DFT results

[DFT-HSE06] wurtzite aluminum nitride, vanadium incorporated on the Al sublattice, charge 0, spin 1, about C3v symmetry, nucleus: N with 3 Al at 1.88 Å and 1 V at 2.01 Å, 2.01 Å from the atom with the most spin: principal ¹⁴N hyperfine value (smallest in size) = -2.46 MHz, principal ¹⁴N hyperfine value (middle in size) = -2.46 MHz, principal ¹⁴N hyperfine value (largest in size) = -3.78 MHz, core-polarization part of the isotropic ¹⁴N hyperfine coupling = -0.07 MHz
[DFT-HSE06] m-zirconia, Cl_{O}–N_{O} pair, charge +3, spin 1/2, on the O site with 3 Zr at a mean 2.09 Å and the O site with 3 Zr at a mean 2.09 Å, about C1 symmetry, nucleus: N with 1 O at 1.37 Å and 2 Zr at 2.15 to 2.26 Å, part of the defect and with the most spin: principal ¹⁴N hyperfine value (smallest in size) = -5.50 MHz, principal ¹⁴N hyperfine value (middle in size) = -8.59 MHz, principal ¹⁴N hyperfine value (largest in size) = 111 MHz, core-polarization part of the isotropic ¹⁴N hyperfine coupling = -39.4 MHz
[DFT-HSE06] beta-Si3N4 (space group P63/m), Os on Si's site, charge +2, spin 1, about Cs symmetry, nucleus: N with 2 Si at 1.76 to 1.79 Å and 1 Os at 1.86 Å, 1.86 Å from the atom with the most spin, mean of 2 alike (remark: the ground state is unsure): principal ¹⁴N hyperfine value (smallest in size) = -1.55 MHz, principal ¹⁴N hyperfine value (middle in size) = -3.81 MHz, principal ¹⁴N hyperfine value (largest in size) = 11.9 MHz, core-polarization part of the isotropic ¹⁴N hyperfine coupling = -5.39 MHz
[DFT-HSE06] monoclinic hafnium oxide, Zr_{Hf}–N_{i} pair, charge 0, spin 1/2, about C1 symmetry, nucleus: N with 1 O at 1.38 Å, 2 Hf at 2.18 to 2.21 Å and 1 Zr at 2.73 Å, part of the defect and with the most spin (remark: this charge is never the stable one): principal ¹⁴N hyperfine value (smallest in size) = -12.0 MHz, principal ¹⁴N hyperfine value (middle in size) = -14.8 MHz, principal ¹⁴N hyperfine value (largest in size) = 98.8 MHz, core-polarization part of the isotropic ¹⁴N hyperfine coupling = -37.4 MHz
[DFT-HSE06] Si2N2O (space group Cmc21), N on O's site next to O on N's site, charge +1, spin 1/2, about C1 symmetry, nucleus: N with 3 Si at 1.69 to 1.74 Å, 2.78 Å from the atom with the most spin: principal ¹⁴N hyperfine value (smallest in size) = -0.60 MHz, principal ¹⁴N hyperfine value (middle in size) = -0.72 MHz, principal ¹⁴N hyperfine value (largest in size) = 5.02 MHz, core-polarization part of the isotropic ¹⁴N hyperfine coupling = -1.72 MHz